DFT results

We ran r²SCANh on Li16Ta15NbO48 (Cm, #8) and found that its energy of formation is -2.84 eV per atom.
When SbSiTe3 (R-3, #148) is calculated with r²SCAN+rVV10, the energy of formation is -0.14 eV per atom.
We ran r2SCAN on Sr2NiIrO6 (I4/m, #87) and found that its energy of formation is -1.94 eV per atom.
We ran r2SCAN on Pd5In3 (Pbam, #55) and found that its energy of formation is -0.58 eV per atom.
When CuAs2O6 (C2/m, #12) is calculated with HSE06, the energy of formation is -1.10 eV per atom.
When BaZnIn (C2/m, #12) is calculated with r²SCAN+rVV10, the energy of formation is -0.42 eV per atom.
When Ti2CrRh (P4/mmm, #123) is calculated with r2SCAN, the energy of formation is -0.47 eV per atom.
When Hg3In2Se6 (R3, #146) is calculated with HSEsol, the energy of formation is -0.47 eV per atom.
We ran r²SCAN+rVV10 on TaNi5 (C2/m, #12) and found that its energy of formation is -0.20 eV per atom.
We ran r2SCAN on Ba4CaTi5O15 (Cm) and found that its energy of formation is -3.40 eV per atom.
We ran r2SCAN on Sr3Au4Ge4 (Immm, #71) and found that its energy of formation is -0.65 eV per atom.
When NbPt3 (I4/mmm, #139) is calculated with r2SCAN, the energy of formation is -0.71 eV per atom.
When CaCd7Zn8Te12Se4 (P1, #1) (non-spin-polarized) is calculated with HSEsol, the energy of formation is -0.66 eV per atom.
We ran r²SCAN+rVV10 on Ni2VTe3 (P2_1/m, #11) and found that its energy of formation is -0.35 eV per atom.
We ran PBEsol on SrPd (Cmcm) and found that its energy of formation is -0.55 eV per atom.
We ran HSE06 on NaBiTi2O6 (R3, #146) and found that its energy of formation is -2.49 eV per atom.
We ran r2SCAN on Ni8ZnSi2 (C2/m, #12) and found that its energy of formation is -0.30 eV per atom.
When Ba2MnO3 (C2/c, #15) is calculated with HSE06, the energy of formation is -2.39 eV per atom.
When In3SbTe2 (Immm) is calculated with r²SCAN+rVV10, the energy of formation is -0.32 eV per atom.
When Y2S (R-3m, #166) is calculated with r2SCAN, the energy of formation is -1.48 eV per atom.
When Ti3GeO8 (P2/m) is calculated with r2SCAN, the energy of formation is -2.93 eV per atom.
We ran r2SCAN on ZrMoAl (Amm2, #38) and found that its energy of formation is -0.37 eV per atom.
When Nb3N2 (R-3c, #167) is calculated with r2SCAN, the energy of formation is -1.14 eV per atom.
When TmBiTe3 (R3m, #160) is calculated with r²SCAN+rVV10, the energy of formation is -0.93 eV per atom.
We ran r²SCAN+rVV10 on SrPb3S4 (Cmmm, #65) and found that its energy of formation is -1.12 eV per atom.
We ran r2SCAN on Li7Nb12O24 (P-1, #2) and found that its energy of formation is -2.60 eV per atom.
When 2H-BaMnO3 (P6_3/mmc, #194) is calculated with r²SCAN+U, the energy of formation is -2.54 eV per atom.
When U2PtAl3 (P63/mmc) is calculated with r2SCAN, the energy of formation is -0.60 eV per atom.
We ran r2SCAN on Ti6AlSn (P-6m2, #187) and found that its energy of formation is -0.30 eV per atom.
When Al31Si (Pm-3m, #221) is calculated with r2SCAN, the energy of formation is 0.02 eV per atom.
We ran r2SCAN on Lu2Ni2GaGe3 (Immm, #71) and found that its energy of formation is -0.69 eV per atom.
When Sc2AlH2 (P-3m1) is calculated with r2SCAN, the energy of formation is -0.54 eV per atom.